{"compound": "a-Si₂N₂O", "system": "reaction Si-O + CH3OH → Si-OCH3 + H-O of one molecule with one Si-O bond, at one 1.63 Å bond picked for a low transition state, with the attacked Si bonded to 3 O and 1 N, and the leaving O to 2 Si at an angle of 122° to the bond, at the transition state", "method": "r2SCAN+rVV10", "remark": "a learned potential made the glass; the attacked bond doesn't fully break", "Bader charge of the attacked Si [e]": 3.22, "Bader charge of the leaving O [e]": -1.55, "Bader charge of the molecule's O [e]": -1.37, "Bader charge of the transferred H [e]": 0.66}
{"compound": "organosilicate glass (SiCOH) with one methyl group to three Si (modelled as Si30C10O55H30)", "system": "reaction Si-CH3 + CH3OH → Si-OCH3 + CH4 of one molecule with one Si-CH3 bond, at one 1.84 Å bond picked as typical, with the attacked Si bonded to 3 O and 1 C, and the leaving C to 3 H and 1 Si at angles of 109°, 111° and 112° to the bond, at the transition state", "method": "r2SCAN+rVV10", "remark": "the glass is a bond-switching model", "Bader charge of the attacked Si [e]": 3.19, "Bader charge of the leaving C [e]": -0.64, "Bader charge of the molecule's O [e]": -1.31, "Bader charge of the transferred H [e]": 0.55}
{"compound": "amorphous SiC:H with a hydrogen content of 42 at.% (simulation cell Si₄₀C₄₄H₆₀)", "system": "reaction Si-Si + HBr → Si-Br + H-Si of one molecule with one Si-Si bond, at one 2.39 Å bond picked as typical, with the attacked Si bonded to 1 H, 2 C and 1 Si, and the leaving Si to 2 C and 2 Si at angles of 95°, 115° and 130° to the bond, with the molecule beside it, before it reacts", "method": "r2SCAN+rVV10", "remark": "the glass is a bond-switching model", "Bader charge of the attacked Si [e]": 2.02, "Bader charge of the leaving Si [e]": 1.60, "Bader charge of the molecule's Br [e]": -0.14, "Bader charge of the transferred H [e]": 0.14}
{"compound": "amorphous La2Si2O7", "system": "reaction Si-O + CH3OH → Si-OCH3 + H-O of one molecule with one Si-O bond, at one 1.64 Å bond picked as typical, with the attacked Si bonded to 4 O, and the leaving O to 1 Si and 2 La at angles of 86° and 165° to the bond, before the molecule comes", "method": "r2SCAN+rVV10", "remark": "a learned potential made the glass", "Bader charge of the attacked Si [e]": 3.21, "Bader charge of the leaving O [e]": -1.55}